Formula, Case, Theory, Remark, s-orbital spin population in the atom's PAW sphere [electrons], Atomic p spin population (PAW sphere) [electrons]
"InGaZnO4 (amorphous, low density, 5.24 g/cm³)", "O atom (neighbours Ga at 1.79 Å (which has 4 O), Ga at 1.82 Å (3 O), Zn at 1.96 Å (4 O); 2.84 Å from the defect) at an O vacancy (charge +1; the missing O was bonded to 1 Ga and 2 Zn; nearest metals Ga at 1.9 Å, Zn at 2.3 Å, Zn at 2.3 Å, Zn at 3.1 Å and In at 3.7 Å)", LAK on r²SCAN geometries, a learned potential made the glass; this form is never the stable one in HSE06, 0.008, 0.055